DFT results

hydrogenated amorphous carbon with 36 atomic percent hydrogen (simulated as C$_{96}$H$_{54}$), one NO molecule, bottleneck of a single cell, C17 ring, center 1.46 Å from nearest unperturbed host atom, min. contact N–H 1.98 Å
functional: r²SCAN+rVV10
remark: the glass is a bond-switching model; the search can miss sites where the gas takes an electron or reacts; a lower path may be missing
hop length: 3.0 Å
largest net atomic displacement in the glass network on barrier crossing: 0.7 Å
activation energy for that single hop out of the shallower well (coarser computational settings): 0.34 eV
barrier height of that single hop above the lower of its two minima, at coarser numerical settings: 0.96 eV

regular-density glassy SiO$_{2}$ (structure created by bond switching), one N2 molecule, passing through a ring of 7 Si and 7 O at one periodic cell's bottleneck, centred 2.32 Å from the nearest atom of the undisturbed structure, closest contact 2.53 Å between N of the gas and O of the glass
functional: r²SCAN+rVV10
remark: the glass is a bond-switching model
hop length: 6.9 Å
largest net atomic displacement in the glass network on barrier crossing: 0.1 Å
activation energy for that single hop out of the shallower well (coarser computational settings): 1.10 eV
barrier height of that single hop above the lower of its two minima, at coarser numerical settings: 1.28 eV

amorphous phase of HfO$_{2}$, one Kr atom, passing through a ring of 4 Hf and 4 O at one periodic cell's bottleneck, centred 1.99 Å from the nearest atom of the undisturbed structure, closest contact 2.47 Å between Kr of the gas and O of the glass
functional: r²SCAN+rVV10
remark: a learned potential made the glass; bonds of the glass change; a lower path may be missing
hop length: 4.4 Å
largest net atomic displacement in the glass network on barrier crossing: 1.6 Å
activation energy for that single hop out of the shallower well (coarser computational settings): 1.37 eV
barrier height of that single hop above the lower of its two minima, at coarser numerical settings: 2.02 eV

organosilica glass (SiCOH) with Si:CH3 = 3:2 (model composition Si$_{27}$C$_{18}$O$_{45}$H$_{54}$), one Kr atom, single-cell bottleneck, center-to-nearest-atom distance 1.93 Å in the pristine glass, closest approach 2.76 Å between Kr and H
functional: r²SCAN+rVV10
remark: the glass is a bond-switching model
hop length: 1.6 Å
largest net atomic displacement in the glass network on barrier crossing: 1.7 Å
activation energy for that single hop out of the shallower well (coarser computational settings): 0.02 eV
barrier height of that single hop above the lower of its two minima, at coarser numerical settings: 0.14 eV

amorphous phase of Si$_{4}$O$_{5}$N$_{2}$, one Kr atom, at one cell's limiting aperture, a ring window of 6 Si, 3 N and 3 O atoms, centered 1.98 Å from the closest atom of the undeformed glass, nearest contact Kr–O 2.69 Å
functional: r²SCAN+rVV10
remark: a learned potential made the glass
hop length: 6.0 Å
largest net atomic displacement in the glass network on barrier crossing: 0.6 Å
activation energy for that single hop out of the shallower well (coarser computational settings): 1.20 eV
barrier height of that single hop above the lower of its two minima, at coarser numerical settings: 1.99 eV

amorphous phase of Al$_{3}$O$_{3}$N, one Ar atom, at the bottleneck of one cell, ring of 6 Al, 2 N and 4 O atoms, centered 0.66 Å from the nearest atom of the unperturbed glass, shortest Ar–Al distance 2.27 Å
functional: r²SCAN+rVV10
remark: a learned potential made the glass; bonds of the glass change
hop length: 4.7 Å
largest net atomic displacement in the glass network on barrier crossing: 0.5 Å
activation energy for that single hop out of the shallower well (coarser computational settings): 2.49 eV
barrier height of that single hop above the lower of its two minima, at coarser numerical settings: 3.39 eV

amorphous Si$_{46}$N$_{32}$C$_{26}$H$_{28}$ (SiCN:H, [H] = 21 at.%), one H2 molecule, one simulation cell's bottleneck, Si9C4N5 ring, centered 1.55 Å from the closest atom of the pristine glass, closest contact H···H = 1.71 Å
functional: r²SCAN+rVV10
remark: the glass is a bond-switching model; for the intact gas, which may also react with the glass
hop length: 5.6 Å
largest net atomic displacement in the glass network on barrier crossing: 0.1 Å
activation energy for that single hop out of the shallower well (coarser computational settings): 0.72 eV
barrier height of that single hop above the lower of its two minima, at coarser numerical settings: 1.00 eV

Si$_{36}$F$_{8}$O$_{68}$ model of FSG (SiOF) containing 7 atom % F, one Xe atom, passing through a ring of 7 Si and 7 O at one periodic cell's bottleneck, centred 2.47 Å from the nearest atom of the undisturbed structure, closest contact 2.94 Å between Xe of the gas and O of the glass
functional: r²SCAN+rVV10
remark: the glass is a bond-switching model
hop length: 3.3 Å
largest net atomic displacement in the glass network on barrier crossing: 0.5 Å
activation energy for that single hop out of the shallower well (coarser computational settings): 0.20 eV
barrier height of that single hop above the lower of its two minima, at coarser numerical settings: 0.97 eV